Simulation summary

wurtzite GaN (space group P6₃mc), Nᵢ center, charge 0, spin 1/2, about Cs symmetry, nucleus: Ga with 4 N at 1.92 to 1.95 Å, 4.56 Å from the atom with the most spin, mean of 2 alike | PBEsol on HSE06 geometries | ⁶⁹Ga nuclear quadrupole coupling eQV_zz/h: 5.13 MHz | integrated spin magnetization in the atom's Voronoi volume: 0.002 electrons